{"formula": "SrAgVO4", "sg": "No. 11", "xc": "PBEsol", "unit-cell parameter a [angstrom]": 5.674, "b-axis lattice constant [angstrom]": 6.155, "cell parameter along the c axis [angstrom]": 6.606}
{"formula": "Y2Co5Ni5", "sg": "No. 47", "xc": "PBEsol", "unit-cell parameter a [angstrom]": 3.942, "b-axis lattice constant [angstrom]": 4.741, "cell parameter along the c axis [angstrom]": 8.407}